Calculated properties

Measurements on unstrained O2Ru (tetragonal, P42/mnm) find a = 4.51, c = 3.11 Å and a density of 6970 kg/m³ (298 K). At the DFT (r2SCAN) level, rutile-type O₂Ru (+1.5% (110) biaxial strain) shows an a-axis lattice constant of 4.498 angstrom, a c-axis lattice parameter of 3.153 angstrom, a crystallographic density D_x of 6.929 g/cc, an avg. NN distance r_NN of 1.947 angstrom, a minimum first-shell coordination distance d_min of O of 1.929 angstrom and a first-shell O bond distance (max.) of 2.012 angstrom. According to DFT (r2SCAN), Ge₂HfTa₂Zr (I4mm, No. 107) (-1% uniaxial deformation along [110]) has an a-axis lattice constant of 3.845 angstrom, a c-axis lattice parameter of 14.85 angstrom, a crystallographic density D_x of 11.75 g/cc, an avg. NN distance r_NN of 2.752 angstrom, a minimum first-shell coordination distance d_min of Ge of 2.772 angstrom and a first-shell Ge bond distance (max.) of 2.804 angstrom. According to DFT (r2SCAN), CGeSi₆Sn₄ (C2, No. 5) (-1.2% (001) biaxial strain) has an a-axis lattice constant of 5.583 angstrom, a cell length b of 16.87 angstrom, a c-axis lattice parameter of 5.706 angstrom, a crystallographic density D_x of 4.499 g/cc, an avg. NN distance r_NN of 2.293 angstrom and a minimum first-shell coordination distance d_min of Sn of 2.267 angstrom. At the DFT (r2SCAN) level, InGaN2 (P-4m2) (at 5 GPa) shows an a-axis lattice constant of 3.312 angstrom, a c-axis lattice parameter of 4.755 angstrom, a crystallographic density D_x of 6.766 g/cc, an avg. NN distance r_NN of 2.000 angstrom, a minimum first-shell coordination distance d_min of N of 1.958 angstrom and a first-shell N bond distance (max.) of 2.126 angstrom. Experiment gives unstrained O3TiZn (LiNbO3 type, R3c) a = 5.095, c = 13.718 Å. Experiment gives unstrained O3TiZn (R-3) a density of 5.16 g/cm³. At the DFT (r2SCAN) level, LiNbO3-type O₃TiZn (R3c, No. 161) (-1.6% uniaxial deformation along [1-100]) shows an a-axis lattice constant of 5.030 angstrom, a c-axis lattice parameter of 13.81 angstrom, a crystallographic density D_x of 5.248 g/cc, an avg. NN distance r_NN of 1.882 angstrom, a minimum first-shell coordination distance d_min of O of 1.847 angstrom and a first-shell O bond distance (max.) of 2.262 angstrom. According to r²SCAN+D3(BJ), ordered In₀.₅Ga₀.₅S (R3m, No. 160) (-2% (0001) biaxial strain) has an a-axis lattice constant of 3.638 angstrom, a c-axis lattice parameter of 24.25 angstrom, a crystallographic density D_x of 4.457 g/cc, an avg. NN distance r_NN of 2.409 angstrom, a minimum first-shell coordination distance d_min of Ga of 2.344 angstrom and a first-shell Ga bond distance (max.) of 2.613 angstrom. According to r²SCAN+D3(BJ), Nb3Te2 (I4/mmm) (+1% biaxial strain in the (001) plane) has an a-axis lattice constant of 3.527 angstrom, a c-axis lattice parameter of 18.15 angstrom, a crystallographic density D_x of 7.854 g/cc, an avg. NN distance r_NN of 2.890 angstrom, a minimum first-shell coordination distance d_min of Te of 2.884 angstrom and a first-shell Te bond distance (max.) of 2.961 angstrom. According to hybrid DFT (HSE06), MgCdSn2P2As2 (P1) (+1.5% uniaxial strain along [100]) has an a-axis lattice constant of 6.109 angstrom, a cell length b of 5.990 angstrom, a c-axis lattice parameter of 7.212 angstrom, a crystallographic density D_x of 4.560 g/cc, an avg. NN distance r_NN of 2.557 angstrom and a minimum first-shell coordination distance d_min of Cd of 2.584 angstrom.